Relaxed structures from a DFT study of a regular Hf-O bond near the interface of HfO2/nitrided SiO2 on Si(001)

They can include metastable forms and reference structures, such as a clean host or a free molecule. Learned potentials proposed many of the starting structures, and made any amorphous part.

A reaction's end (FH5Hf33N8O122Si124), relaxed in r2SCAN:
293
Lattice="10.8885 0 0 0 10.8885 0 0.129 1.8907 38.3862" pbc="T T T"
O 2.235 8.25 0.06
Si 6.506 1.269 0.273
Si 1.657 2.234 0.254
Si 9.931 4.994 0.33
Si 7.007 7.482 0.318
Si 9.134 9.781 0.327
Si 4.695 10.574 0.395
Si 3.825 4.451 0.494
Si 1.195 7.171 0.795
Si 2.796 0.57 1.504
Si 5.516 3.155 1.486
Si 0.025 3.272 1.614
Si 8.214 5.967 1.629
Si 5.45 8.698 1.621
Si 8.09 0.425 1.763
Si 10.74 8.753 1.755
Si 2.694 5.866 1.968
Si 9.52 1.885 2.948
Si 6.821 4.557 2.906
Si 1.379 10.12 2.917
Si 4.091 1.898 2.971
Si 9.436 7.342 3.11
Si 4.103 7.366 3.05
Si 6.758 9.958 3.127
Si 1.282 4.509 3.192
Si 0.017 0.55 4.322
Si 8.151 3.231 4.329
Si 5.481 5.95 4.326
Si 2.685 8.728 4.343
Si 5.382 0.504 4.375
Si 2.731 3.183 4.432
Si 10.817 5.96 4.439
Si 8.109 8.655 4.492
Si 6.774 1.873 5.693
Si 4.09 4.612 5.701
Si 1.338 7.346 5.717
Si 9.53 10.065 5.703
Si 1.34 1.849 5.773
Si 9.458 4.582 5.765
Si 6.764 7.279 5.801
Si 4.024 10.053 5.755
Si 8.137 0.516 7.048
Si 2.672 0.491 7.141
Si 5.421 3.236 7.066
Si 10.85 3.229 7.102
Si 8.124 5.935 7.15
Si 2.711 5.967 7.051
Si 5.381 8.671 7.105
Si 10.846 8.686 7.074
Si 4.045 1.898 8.446
Si 9.46 1.862 8.441
Si 1.341 4.619 8.422
Si 6.781 10.046 8.427
Si 6.737 4.586 8.468
Si 4.031 7.304 8.463
Si 9.514 7.315 8.468
Si 1.287 10.017 8.463
Si 5.415 0.531 9.781
Si 10.809 0.497 9.797
Si 8.117 3.246 9.791
Si 2.674 3.266 9.805
Si 5.378 5.937 9.835
Si 10.901 5.962 9.827
Si 2.618 8.623 9.79
Si 8.117 8.663 9.801
Si 3.986 10.02 11.034
Si 1.263 1.906 11.112
Si 9.517 4.579 11.132
Si 6.736 1.94 11.156
Si 3.985 4.63 11.229
Si 6.773 7.281 11.171
Si 9.489 9.993 11.171
Si 1.356 7.279 11.273
Si 5.27 8.625 12.392
Si 2.625 11.388 12.357
Si 8.132 11.445 12.412
Si 8.205 5.921 12.52
Si 10.834 3.247 12.551
Si 5.352 3.287 12.561
Si 10.848 8.632 12.586
Si 2.7 5.946 12.74
Si 6.621 10.121 13.537
Si 3.886 1.872 13.75
Si 1.344 10.062 13.813
Si 9.455 1.826 13.862
Si 6.76 4.646 13.907
Si 9.557 7.25 14.01
Si 1.263 4.566 14.067
Si 4.115 7.352 14.082
Si 7.63 8.393 14.601
Si 5.083 11.188 14.924
Si 6.205 6.627 15.086
Si 2.352 2.851 15.245
Si 8.246 3.353 15.159
Si 2.896 9.02 15.221
Si 0.141 11.538 15.161
Si 10.519 5.564 15.517
O 9.346 4.459 15.567
O 4.062 10.107 15.592
O 1.213 1.752 15.744
H 7.536 8.904 16.007
O 5.771 1.078 16.144
H 3.06 3.344 16.447
O 10.344 10.701 16.382
O 7.713 2.748 16.575
O 6.892 6.646 16.639
O 2.156 8.634 16.624
O 10.76 5.724 17.137
Si 6.917 1.476 17.177
O 7.915 11.114 17.344
O 9.085 8.695 17.542
Si 7.709 7.761 17.56
Si 9.31 10.331 17.562
O 2.23 6.303 17.749
O 4.348 7.831 17.777
Si 2.725 7.821 17.928
O 6.677 8.763 18.284
Si 0.909 5.615 18.394
O 6.125 1.901 18.509
O 1.524 4.118 18.745
O 4.296 3.874 18.824
O 8.11 6.63 18.773
O 9.923 10.919 18.945
Si 5.349 8.198 18.993
Si 5.69 3.208 19.33
H 8.848 7.282 19.399
N 2.341 8.337 19.472
Si 2.898 4.201 19.628
N 6.942 4.262 19.595
O 0.361 6.268 19.777
O 5.731 6.843 19.817
Si 7.044 5.897 19.92
O 2.721 11.061 19.907
O 4.804 9.362 19.954
F 9.4 7.871 20.158
Si 3.209 9.552 20.258
Si 9.679 11.682 20.341
O 8.428 1.775 20.44
O 2.947 5.558 20.472
O 2.907 2.922 20.692
O 0.158 1.726 20.79
O 5.518 2.644 20.941
O 9.86 4.18 21.125
Hf 1.912 7.191 21.237
Hf 7.846 3.537 21.427
N 7.739 5.84 21.491
O 9.948 10.539 21.462
Hf 9.898 6.288 21.572
Hf 1.911 11.479 21.65
Si 4.117 2.737 21.762
Si 10.697 2.978 21.873
N 2.727 9.385 21.903
O 10.92 8.115 21.976
O 0.801 5.716 22.316
O 8.293 8.555 22.267
Si 9.757 9.195 22.332
O 3.615 1.377 22.508
O 1.168 3.193 22.658
O 9.441 2.442 22.753
O 4.146 3.948 22.841
O 3.054 6.686 22.921
O 5.501 8.126 23.043
Hf 7.19 7.203 23.218
O 7.122 3.47 23.364
Hf 2.223 4.852 23.51
O 9.281 6.31 23.644
O 1.45 11.279 23.591
Hf 3.685 8.494 23.709
O 9.855 9.662 23.886
O 1.538 8.361 24.397
Hf 3.165 1.261 24.621
O 5.042 2.107 24.635
Hf 8.457 2.312 24.55
Hf 5.442 4.133 24.57
O 6.456 5.899 24.751
O 7.208 11.58 24.769
O 1.158 5.637 25.043
O 2.141 3.029 25.061
O 7.574 8.305 25.091
Hf 0.677 9.999 25.059
O 3.66 10.263 25.086
O 9.909 11.881 25.141
O 9.992 3.686 25.193
O 3.709 4.918 25.188
Hf 10.005 5.665 25.365
Hf 8.401 10.099 25.379
O 3.828 7.624 25.559
Hf 0.412 2.314 25.991
Hf 2.024 7.226 26.065
O 1.595 11.534 26.084
O 7.798 2.603 26.445
O 10.025 9.526 26.385
Hf 5.875 1.425 26.497
Hf 6.963 6.866 26.53
O 5.431 3.6 26.635
O 8.547 5.753 26.641
O 3.756 1.633 26.726
O 1.521 9.07 26.837
Hf 3.316 3.781 26.884
O 10.934 6.698 27.088
Hf 3.159 10.409 27.25
O 7.767 10.916 27.302
O 5.66 8.208 27.359
O 1.487 3.255 27.621
O 5.181 10.653 27.599
O 10.311 1.835 27.655
O 2.7 5.943 27.694
O 5.908 5.772 27.932
O 8.165 8.217 28.039
Hf 10.148 8.48 28.046
Hf 8.369 1.843 28.276
O 6.295 1.976 28.448
Hf 4.469 7.182 28.639
Hf 6.652 9.558 28.567
O 3.176 8.804 28.685
O 2.009 11.242 28.713
Hf 6.012 3.936 28.838
O 3.96 3.813 28.871
Hf 0.972 5.733 28.905
Hf 0.8 1.98 29.22
O 10.383 10.028 29.302
O 7.999 3.623 29.351
O 0.633 7.672 29.404
O 10.776 4.079 29.555
O 5.692 8.314 29.867
O 9.584 1.705 29.995
Hf 1.593 9.597 29.959
O 4.711 6.047 30.342
O 7.438 10.476 30.314
O 2.122 5.669 30.412
O 2.065 2.878 30.625
Hf 3.491 4.376 30.829
O 5.582 3.585 30.924
Hf 9.366 3.685 30.93
O 0.9 11.621 30.967
O 8.866 5.586 31.143
O 3.073 9.798 31.202
Hf 9.777 10.925 31.227
Hf 5.53 7.465 31.748
O 0.236 9.294 31.677
Si 6.758 10.656 31.884
N 5.603 11.946 32.088
Si 6.087 2.659 32.182
O 7.767 2.773 32.327
Hf 1.238 2.274 32.41
O 0.212 4.131 32.355
N 5.77 9.375 32.419
Si 8.519 6.39 32.505
O 9.157 7.902 32.521
N 10.155 1.759 32.602
O 0.599 6.694 32.62
O 6.943 6.478 32.657
Si 10.751 8.145 32.736
Hf 4.053 10.465 32.682
N 8.226 10.976 32.689
O 3.126 3.858 32.843
O 4.035 6.932 32.895
Si 8.631 12.491 33.302
Si 10.937 5.369 33.382
O 5.61 3.419 33.539
O 2.644 12.049 33.508
O 9.34 5.589 33.676
O 2.955 9.487 34.029
Si 4.177 3.869 34.108
O 0.337 8.658 34.19
Si 3.992 6.791 34.495
O 1.062 2.52 34.85
O 0.753 5.056 34.81
Si 1.842 8.62 34.792
O 8.298 1.892 34.88
O 4.289 5.257 34.892
Si 2.516 1.752 35.029
O 2.499 7.155 35.007
O 3.692 2.814 35.248
O 5.145 7.704 35.216
Si 0.451 3.783 35.759
O 9.751 3.718 35.972
Si 8.684 2.545 36.325
O 1.627 9.235 36.26
O 2.501 11.663 36.271
Si 5.135 8.353 36.69
O 4.261 9.723 36.654
Si 2.738 10.195 36.892
O 7.388 3.124 37.142
O 1.212 3.696 37.163
O 6.584 8.725 37.294
O 9.552 12.42 37.274
H 9.549 6.378 37.417
H 4.591 12.121 37.365
O 4.44 7.27 37.651
O 2.88 5.277 38.265
O 8.221 10.503 38.251
O 0.334 8.014 38.373

A reaction's end (FH5Hf33N8O122Si124), relaxed in r2SCAN:
293
Lattice="10.8885 0 0 0 10.8885 0 0.129 1.8907 38.3862" pbc="T T T"
O 0.246 6.111 -0.003
O 2.255 8.236 0.047
Si 6.529 1.26 0.29
Si 1.679 2.235 0.254
Si 9.968 4.986 0.347
Si 7.026 7.474 0.321
Si 9.16 9.771 0.327
Si 4.722 10.561 0.413
Si 3.855 4.447 0.501
Si 1.228 7.165 0.808
Si 2.822 0.567 1.51
Si 5.548 3.153 1.499
Si 0.063 3.268 1.635
Si 8.244 5.962 1.635
Si 5.487 8.69 1.643
Si 8.128 0.419 1.77
Si 10.773 8.749 1.763
Si 2.734 5.864 1.981
Si 6.864 4.548 2.924
Si 1.418 10.11 2.932
Si 4.127 1.89 2.982
Si 9.563 1.873 2.965
Si 9.474 7.334 3.119
Si 4.148 7.354 3.073
Si 6.806 9.95 3.143
Si 1.329 4.503 3.21
Si 0.065 0.542 4.345
Si 8.2 3.224 4.347
Si 5.429 0.498 4.388
Si 5.531 5.942 4.354
Si 2.732 8.722 4.361
Si 2.78 3.178 4.453
Si 10.863 5.956 4.452
Si 8.16 8.649 4.511
Si 6.826 1.863 5.711
Si 4.143 4.599 5.73
Si 1.389 7.336 5.735
Si 9.583 10.055 5.73
Si 1.394 1.84 5.798
Si 9.514 4.574 5.784
Si 6.822 7.274 5.827
Si 4.078 10.046 5.774
Si 8.194 0.513 7.074
Si 5.48 3.221 7.093
Si 10.911 3.227 7.128
Si 2.766 5.962 7.076
Si 5.441 8.671 7.13
Si 10.909 8.678 7.1
Si 2.734 0.486 7.167
Si 8.187 5.928 7.175
Si 4.111 1.883 8.485
Si 9.524 1.857 8.468
Si 1.406 4.609 8.458
Si 6.802 4.572 8.489
Si 4.097 7.297 8.483
Si 9.586 7.304 8.496
Si 1.355 10.007 8.49
Si 6.84 10.05 8.461
Si 5.482 0.529 9.841
Si 10.882 0.494 9.822
Si 8.182 3.24 9.825
Si 2.751 3.259 9.843
Si 5.443 5.922 9.85
Si 2.698 8.62 9.82
Si 8.186 8.66 9.815
Si 0.088 5.955 9.87
Si 1.344 1.893 11.147
Si 4.061 10 11.096
Si 6.806 1.955 11.219
Si 9.582 4.571 11.169
Si 6.843 7.269 11.17
Si 9.556 9.99 11.185
Si 4.071 4.621 11.272
Si 1.46 7.268 11.308
Si 5.358 8.576 12.43
Si 2.709 11.388 12.417
Si 8.196 11.428 12.444
Si 8.264 5.937 12.535
Si 10.912 3.237 12.579
Si 0.046 8.632 12.578
Si 5.443 3.325 12.651
Si 2.817 5.942 12.798
Si 6.694 10.076 13.556
Si 3.979 1.877 13.818
Si 1.413 10.036 13.843
Si 9.534 1.806 13.882
Si 6.87 4.718 14.012
Si 9.627 7.266 13.978
Si 1.344 4.563 14.088
Si 4.292 7.304 14.179
Si 7.822 8.498 14.729
Si 5.159 11.14 14.953
Si 8.344 3.347 15.174
Si 2.979 8.959 15.21
Si 0.206 11.515 15.197
Si 2.409 2.841 15.289
Si 6.488 6.706 15.352
Si 10.577 5.595 15.479
O 9.473 4.42 15.598
O 4.095 10.089 15.6
O 1.279 1.728 15.777
H 7.995 9.141 16.038
O 5.88 0.91 16.22
O 10.375 10.7 16.419
O 7.715 2.732 16.548
H 3.093 3.34 16.504
O 2.236 8.536 16.604
O 7.277 6.713 16.895
O 10.821 5.905 17.071
Si 6.963 1.478 17.23
O 8.003 11.182 17.556
Si 9.411 10.393 17.669
O 4.438 7.809 17.808
O 9.241 8.758 17.823
O 2.285 6.249 17.855
Si 2.804 7.77 17.927
Si 7.977 7.733 18.011
Si 0.852 5.654 18.392
O 6.08 2.003 18.479
F 9.452 3.876 18.455
O 6.8 8.748 18.455
H 8.532 4.025 18.667
O 1.435 4.145 18.787
O 4.264 3.991 18.878
Si 5.408 8.208 19.044
O 10.094 11.038 18.994
Si 5.686 3.32 19.299
O 8.299 6.75 19.313
N 2.382 8.341 19.442
N 6.994 4.332 19.515
Si 2.821 4.235 19.646
O 0.259 6.373 19.739
O 2.735 11.082 19.836
O 5.716 6.851 19.9
O 4.82 9.395 19.956
Si 7.038 5.928 20.059
Si 3.219 9.578 20.218
Si 9.586 11.765 20.334
O 8.372 1.897 20.356
O 2.803 5.528 20.588
O 2.885 2.901 20.668
O 0.085 1.699 20.911
O 5.526 2.773 20.939
O 9.783 4.237 21.176
Hf 1.811 7.28 21.192
O 9.415 10.592 21.421
Hf 7.759 3.528 21.494
Hf 9.756 6.335 21.503
O 10.784 8.258 21.596
Hf 1.956 11.549 21.575
Si 4.105 2.789 21.745
N 7.553 5.693 21.672
Si 10.618 3.026 21.901
N 2.695 9.449 21.857
O 8.345 8.208 21.97
Si 9.597 9.201 22.178
O 0.655 5.894 22.319
O 3.632 1.413 22.485
O 1.101 3.321 22.632
O 9.343 2.486 22.76
O 4.09 3.993 22.823
O 2.997 6.76 22.865
O 5.487 8.174 23.036
Hf 7.12 7.147 23.253
O 7.028 3.413 23.426
Hf 2.162 4.958 23.419
O 1.378 11.319 23.497
O 9.222 6.333 23.659
Hf 3.653 8.546 23.663
O 9.709 9.593 23.754
O 1.458 8.377 24.306
Hf 3.083 1.282 24.585
O 4.953 2.121 24.632
Hf 8.379 2.304 24.575
Hf 5.357 4.138 24.568
O 6.388 5.891 24.768
O 7.114 11.575 24.769
Hf 0.574 10.004 24.944
O 1.094 5.655 24.987
O 3.603 10.285 25.029
O 2.058 3.023 25.063
O 7.512 8.295 25.06
O 9.834 11.833 25.091
O 9.928 3.661 25.194
O 3.617 4.933 25.158
Hf 9.95 5.651 25.348
Hf 8.322 10.094 25.346
O 3.754 7.66 25.502
Hf 0.344 2.295 25.986
Hf 1.956 7.242 26.003
O 1.509 11.506 26.009
O 9.959 9.482 26.293
Hf 5.789 1.418 26.481
O 7.732 2.576 26.467
Hf 6.93 6.861 26.548
O 5.345 3.599 26.627
O 8.498 5.728 26.638
O 3.667 1.621 26.704
O 1.443 9.079 26.754
Hf 3.226 3.787 26.853
O 10.877 6.708 27.048
Hf 3.073 10.403 27.194
O 5.591 8.192 27.33
O 7.713 10.885 27.277
O 10.233 1.805 27.647
O 1.41 3.239 27.604
O 2.632 5.944 27.641
O 5.106 10.636 27.551
O 5.857 5.768 27.927
O 8.108 8.21 28.004
Hf 10.096 8.5 27.999
Hf 8.298 1.792 28.295
O 6.218 1.95 28.436
Hf 6.576 9.552 28.532
Hf 4.398 7.176 28.617
O 3.096 8.797 28.631
O 1.932 11.239 28.666
O 3.886 3.815 28.849
Hf 5.938 3.915 28.807
Hf 0.91 5.751 28.865
Hf 0.736 1.975 29.212
O 7.93 3.607 29.323
O 10.32 10.037 29.269
O 0.571 7.686 29.36
O 10.702 4.112 29.511
O 5.619 8.317 29.835
Hf 1.542 9.601 29.933
O 9.545 1.72 30.013
O 4.635 6.059 30.329
O 7.362 10.509 30.255
O 2.062 5.675 30.373
O 1.982 2.89 30.612
Hf 3.426 4.379 30.807
O 5.542 3.596 30.894
Hf 9.29 3.734 30.872
O 0.868 11.605 30.944
O 8.801 5.625 31.115
O 3.034 9.798 31.158
Hf 9.747 10.915 31.232
O 0.198 9.271 31.647
Hf 5.467 7.474 31.726
Si 6.699 10.675 31.837
N 5.556 11.968 32.059
Si 6.065 2.674 32.154
O 7.756 2.768 32.307
O 0.115 4.096 32.345
Hf 1.183 2.255 32.412
N 5.718 9.39 32.37
Si 8.462 6.411 32.495
O 9.117 7.913 32.525
O 6.887 6.501 32.639
O 0.538 6.666 32.59
Hf 4.004 10.476 32.645
N 8.164 10.973 32.649
N 10.153 1.655 32.665
Si 10.719 8.129 32.719
O 3.098 3.868 32.821
O 3.991 6.951 32.895
Si 8.599 12.463 33.303
Si 10.868 5.349 33.365
O 5.596 3.453 33.502
O 2.618 12.05 33.493
O 9.273 5.586 33.655
O 2.927 9.483 33.99
Si 4.16 3.882 34.08
O 0.32 8.64 34.166
Si 3.973 6.803 34.496
O 1.064 2.533 34.847
O 0.706 5.056 34.785
Si 1.821 8.629 34.779
O 8.263 1.874 34.879
O 4.26 5.263 34.875
Si 2.514 1.758 35.017
O 2.485 7.171 35.025
O 3.699 2.813 35.214
O 5.141 7.7 35.21
Si 0.44 3.789 35.756
O 9.74 3.697 35.957
O 1.598 9.279 36.229
Si 8.678 2.523 36.322
O 2.519 11.679 36.267
O 4.249 9.713 36.624
Si 5.138 8.354 36.686
Si 2.734 10.202 36.877
O 7.394 3.106 37.151
O 1.21 3.729 37.156
O 6.584 8.739 37.292
O 9.559 12.402 37.263
H 9.592 6.361 37.434
H 4.626 12.1 37.382
O 4.457 7.267 37.651
O 2.913 5.269 38.27
O 8.249 10.489 38.258

A reaction's end (FH5Hf33N8O122Si124), relaxed in r2SCAN:
293
Lattice="10.8885 0 0 0 10.8885 0 0.129 1.8907 38.3862" pbc="T T T"
O 2.244 8.25 0.046
Si 6.522 1.272 0.295
Si 1.669 2.252 0.255
Si 9.96 5 0.349
Si 7.018 7.488 0.326
Si 9.153 9.784 0.332
Si 4.715 10.575 0.417
Si 3.849 4.46 0.503
Si 1.219 7.178 0.808
Si 2.812 0.58 1.51
Si 5.54 3.166 1.502
Si 0.055 3.283 1.639
Si 8.236 5.974 1.638
Si 5.479 8.704 1.648
Si 8.121 0.432 1.775
Si 10.765 8.761 1.766
Si 2.726 5.878 1.982
Si 6.855 4.561 2.927
Si 1.41 10.124 2.934
Si 4.117 1.903 2.984
Si 9.555 1.887 2.969
Si 9.466 7.346 3.123
Si 4.139 7.368 3.077
Si 6.798 9.963 3.147
Si 1.322 4.518 3.212
Si 0.057 0.555 4.348
Si 5.42 0.511 4.39
Si 8.191 3.237 4.35
Si 5.522 5.954 4.357
Si 2.723 8.735 4.364
Si 2.771 3.19 4.455
Si 10.855 5.969 4.456
Si 8.151 8.662 4.515
Si 6.816 1.876 5.714
Si 4.134 4.612 5.733
Si 1.38 7.349 5.738
Si 9.575 10.068 5.733
Si 1.386 1.853 5.8
Si 9.506 4.587 5.787
Si 6.813 7.286 5.83
Si 4.069 10.059 5.777
Si 8.185 0.526 7.077
Si 5.471 3.234 7.096
Si 10.902 3.239 7.131
Si 2.757 5.974 7.079
Si 5.433 8.683 7.133
Si 10.9 8.691 7.103
Si 2.725 0.499 7.17
Si 8.179 5.94 7.178
Si 4.102 1.895 8.487
Si 9.514 1.87 8.471
Si 1.397 4.621 8.461
Si 6.794 4.584 8.492
Si 4.088 7.309 8.486
Si 9.577 7.316 8.499
Si 1.346 10.02 8.493
Si 6.831 10.062 8.464
Si 5.473 0.541 9.844
Si 10.872 0.506 9.825
Si 2.742 3.272 9.846
Si 8.173 3.251 9.828
Si 2.689 8.632 9.822
Si 8.177 8.672 9.818
Si 5.434 5.934 9.853
Si 0.079 5.968 9.873
Si 1.333 1.906 11.149
Si 4.052 10.012 11.099
Si 6.796 1.967 11.222
Si 9.572 4.583 11.172
Si 6.834 7.28 11.173
Si 9.547 10.002 11.188
Si 4.062 4.633 11.275
Si 1.451 7.28 11.31
Si 5.349 8.588 12.432
Si 2.698 11.4 12.418
Si 8.186 11.44 12.447
Si 8.254 5.948 12.538
Si 10.903 3.249 12.582
Si 10.925 8.644 12.58
Si 5.433 3.336 12.654
Si 2.808 5.954 12.801
Si 6.685 10.088 13.56
Si 3.969 1.888 13.819
Si 1.403 10.048 13.846
Si 9.525 1.817 13.885
Si 6.859 4.729 14.015
Si 9.618 7.277 13.98
Si 1.335 4.574 14.091
Si 4.283 7.316 14.181
Si 7.813 8.508 14.732
Si 5.148 11.152 14.956
Si 8.334 3.358 15.176
Si 2.97 8.971 15.212
Si 0.196 11.526 15.2
Si 2.4 2.852 15.291
Si 6.478 6.717 15.354
Si 10.567 5.606 15.481
O 9.462 4.432 15.599
O 4.085 10.101 15.604
O 1.269 1.739 15.78
H 7.987 9.151 16.041
O 5.867 0.926 16.223
O 10.364 10.71 16.421
H 3.085 3.35 16.506
O 7.706 2.744 16.551
O 2.226 8.546 16.605
O 7.268 6.725 16.898
O 10.81 5.915 17.073
Si 6.952 1.49 17.232
O 7.991 11.191 17.557
Si 9.4 10.405 17.671
O 4.427 7.819 17.81
O 9.231 8.77 17.828
O 2.274 6.258 17.857
Si 2.793 7.779 17.928
Si 7.967 7.744 18.015
Si 0.841 5.664 18.394
O 6.071 2.013 18.483
F 9.442 3.888 18.458
O 6.79 8.758 18.459
H 8.521 4.037 18.672
O 1.425 4.154 18.788
O 4.254 4 18.881
Si 5.397 8.218 19.047
O 10.082 11.053 18.995
Si 5.676 3.33 19.303
O 8.288 6.761 19.317
N 2.371 8.351 19.442
N 6.983 4.342 19.519
Si 2.811 4.244 19.647
O 0.248 6.382 19.741
O 2.724 11.092 19.836
O 5.705 6.861 19.903
O 4.808 9.405 19.958
Si 7.027 5.938 20.063
Si 3.207 9.588 20.219
Si 9.574 11.777 20.336
O 8.361 1.909 20.36
O 2.791 5.537 20.589
O 2.873 2.91 20.669
O 0.072 1.708 20.916
O 5.515 2.783 20.943
O 9.771 4.247 21.182
Hf 1.799 7.29 21.192
O 9.399 10.6 21.419
Hf 7.748 3.538 21.5
Hf 9.744 6.345 21.506
O 10.772 8.268 21.597
Hf 1.944 11.559 21.575
Si 4.093 2.799 21.747
N 7.541 5.702 21.676
Si 10.606 3.035 21.907
N 2.682 9.46 21.858
O 8.334 8.217 21.974
Si 9.585 9.212 22.179
O 0.643 5.905 22.322
O 3.62 1.424 22.487
O 1.09 3.332 22.635
O 9.332 2.496 22.767
O 4.077 4.004 22.825
O 2.986 6.77 22.866
O 5.477 8.186 23.038
Hf 7.108 7.156 23.256
O 7.017 3.424 23.433
Hf 2.149 4.97 23.42
O 1.365 11.33 23.498
O 9.211 6.342 23.662
Hf 3.642 8.557 23.662
O 9.698 9.607 23.754
O 1.445 8.388 24.306
Hf 3.068 1.294 24.587
O 4.939 2.132 24.634
Hf 8.368 2.316 24.585
Hf 5.343 4.148 24.568
O 6.374 5.901 24.771
O 7.102 11.586 24.772
Hf 0.563 10.016 24.944
O 1.083 5.665 24.989
O 3.587 10.297 25.029
O 2.041 3.033 25.071
O 7.503 8.303 25.062
O 9.822 11.844 25.099
O 9.917 3.671 25.203
O 3.604 4.94 25.16
Hf 8.312 10.104 25.345
Hf 9.939 5.662 25.352
O 3.742 7.67 25.5
Hf 0.329 2.304 25.999
Hf 1.945 7.256 26.001
O 1.496 11.518 26.012
O 9.948 9.491 26.293
Hf 5.78 1.427 26.481
O 7.725 2.572 26.481
O 5.335 3.608 26.628
O 8.486 5.735 26.641
Hf 6.919 6.868 26.55
O 3.655 1.633 26.706
O 1.433 9.092 26.753
Hf 3.212 3.792 26.853
O 10.866 6.725 27.049
Hf 3.061 10.415 27.194
O 5.578 8.198 27.326
O 7.707 10.886 27.278
O 5.096 10.644 27.543
O 1.398 3.245 27.613
O 2.625 5.959 27.641
O 10.217 1.812 27.663
O 5.845 5.777 27.929
O 8.097 8.217 28.007
Hf 10.083 8.517 28.002
Hf 8.286 1.78 28.313
O 6.205 1.953 28.44
Hf 6.562 9.56 28.528
Hf 4.385 7.186 28.615
O 3.087 8.811 28.63
O 1.921 11.254 28.67
Hf 5.921 3.92 28.799
O 3.872 3.82 28.853
Hf 0.906 5.775 28.865
Hf 0.727 1.986 29.223
O 7.918 3.621 29.302
O 10.308 10.055 29.274
O 0.563 7.706 29.359
O 10.682 4.152 29.497
O 5.608 8.327 29.832
Hf 1.534 9.614 29.935
O 9.544 1.748 30.044
O 7.338 10.54 30.237
O 4.617 6.073 30.331
O 2.05 5.686 30.378
O 1.955 2.912 30.622
Hf 9.257 3.789 30.836
Hf 3.415 4.389 30.81
O 5.55 3.615 30.892
O 0.868 11.612 30.951
O 8.769 5.671 31.107
O 3.027 9.809 31.157
Hf 9.748 10.922 31.252
O 0.194 9.269 31.646
Hf 5.444 7.493 31.725
Si 6.683 10.696 31.823
N 5.547 11.992 32.057
Si 6.075 2.693 32.154
O 7.774 2.774 32.307
O 10.947 4.077 32.35
Hf 1.163 2.251 32.428
N 5.705 9.411 32.359
Si 8.437 6.44 32.5
O 9.104 7.935 32.538
O 6.863 6.529 32.648
O 0.507 6.655 32.576
Hf 3.994 10.496 32.644
N 8.144 10.979 32.639
Si 10.711 8.128 32.718
N 10.174 12.472 32.737
O 3.106 3.886 32.823
O 3.975 6.97 32.901
Si 8.597 12.454 33.317
Si 10.832 5.345 33.359
O 5.61 3.477 33.5
O 2.62 12.066 33.498
O 9.24 5.596 33.651
O 2.921 9.493 33.986
Si 4.17 3.899 34.078
O 0.321 8.629 34.164
Si 3.97 6.817 34.502
O 1.075 2.555 34.85
O 0.681 5.068 34.776
Si 1.818 8.64 34.78
O 8.239 1.873 34.887
O 4.265 5.279 34.877
Si 2.523 1.778 35.021
O 2.485 7.185 35.04
O 3.714 2.826 35.212
O 5.14 7.717 35.211
Si 0.43 3.802 35.755
O 9.73 3.696 35.946
O 1.587 9.305 36.222
Si 8.666 2.528 36.324
O 2.522 11.701 36.273
O 4.24 9.724 36.626
Si 5.131 8.368 36.688
Si 2.726 10.22 36.877
O 7.387 3.118 37.156
O 1.196 3.754 37.157
O 6.576 8.756 37.296
O 9.552 12.413 37.268
H 9.583 6.373 37.437
H 4.624 12.11 37.386
O 4.452 7.279 37.652
O 2.906 5.282 38.273
O 8.24 10.502 38.264
O 0.367 8.015 38.382
